Computed values

| Crystal | System | Theory | Remark | Result |
|---|---|---|---|---|
| indium gallium oxide (amorphous, 1 In per 5 Ga) | O atom (bonded to 1 In and 2 Ga at 1.86 to 2.07 Å), non-defective cell, melt-quench realization 4 | LAK on r²SCAN geometries | such values missed their lab check; a learned potential made the glass | C_Q (e²qQ/h) of ¹⁷O 5.37 MHz |
| isolated Y adatom on fully H-terminated diamond(111), one H per top C atom | - | transition-state theory on HSE06//r²SCAN+rVV10 | the same calculation in r2SCAN+rVV10 missed its lab check on barriers; the prefactor is assumed, and may be tenfold off; only a scale, as the barrier is under 3 kT | per-path rate constant for hopping in the lowest-barrier direction at 25 °C 3.9e+12 s⁻¹; per-path rate constant for hopping in the lowest-barrier direction at 100 °C 5.4e+12 s⁻¹; per-path rate constant for hopping in the lowest-barrier direction at 250 °C 8.4e+12 s⁻¹; per-path rate constant for hopping in the lowest-barrier direction at 400 °C 1.1e+13 s⁻¹ |
| substitutional hydrogen on an oxygen site, H_O, in amorphous indium aluminum zinc oxide (In:Al:Zn = 3:1:2) | Fermi energy set to the CBM, with respect to ½O2 and ½H2 | DD-PBE0 | a learned potential made the glass; not checked against measurements | site-to-site standard deviation of the formation energy in charge state +1 0.61 eV |
| gaseous Co(CO)2(NO)(NCMe) | name: (acetonitrile)dicarbonyl(nitrosyl)cobalt | binary-encounter-Bethe (BEB) theory on Hartree-Fock orbitals with an ωB97M-V threshold | not checked against measurements; its ionization threshold is unsure; spin-contaminated | Maxwellian-averaged ionization rate coefficient at an electron temperature of 2 eV 6.7e-16 m³/s; Maxwellian-averaged ionization rate coefficient at an electron temperature of 3 eV 3.5e-15 m³/s; Maxwellian-averaged ionization rate coefficient at an electron temperature of 5 eV 1.8e-14 m³/s |
| aqueous cleavage of the Si-O bond of Si(OH)3-OPO(OH)2 (a cluster model of phosphosilicate glass) by HO2⁻ (keeping its O-O bond) | microsolvated by 3 extra waters, 1 mol/L etchant, associative route | PBE0-D3(BJ)/SMD//B3LYP-D4 | this method missed its lab check; the change with temperature is unreliable | log10 of the Eyring rate constant per bond (s⁻¹) at 80 °C and 1 M etchant 2.9 |
| GaN:Li,Hf (12.5 and 25 cat%, respectively), layered hexagonal structure with the layers fixed flat | cell and ions relaxed to zero stress, single Ga30Hf12Li6N48 SQS cell | HSE06 on r²SCAN+rVV10 geometries | not checked against measurements | total energy relative to the wurtzite structure 147.5 meV per formula unit |
| gaseous Mg(thd) | name: (2,2,6,6-tetramethyl-3,5-heptanedionato)magnesium | G0W0@ωB97X-D3(BJ)//ωB97X-D3(BJ) | not checked against measurements | binding energy of the occupied level numbered 1 from the HOMO, degenerate sets counted once 6.4 eV; binding energy of the occupied level numbered 2 from the HOMO, degenerate sets counted once 8.7 eV; binding energy of the occupied level numbered 3 from the HOMO, degenerate sets counted once 9.6 eV; binding energy of the occupied level numbered 4 from the HOMO, degenerate sets counted once 10.9 eV; binding energy of the occupied level numbered 5 from the HOMO, degenerate sets counted once 11.8 eV; binding energy of the occupied level numbered 6 from the HOMO, degenerate sets counted once 11.9 eV |
| amorphous InGaZnO4 network | reaction In-O + H2S → In-SH + H-O of one molecule with one In-O bond, at one 2.09 Å In–O bond chosen for a low-energy transition state, attacked In bonded to 5 O, leaving O bonded to 1 Zn and 2 In at 93° and 132° to that bond, in the product | r²SCAN+rVV10 | a learned potential made the glass; other bonds change too; the molecule falls apart with next to no barrier | net atomic charge on the attacked In (Bader) 1.84 e; Bader effective charge of the departing O atom -1.25 e; net Bader charge on the reacting molecule's S -0.68 e; Bader effective charge of the H atom that undergoes transfer 0.60 e |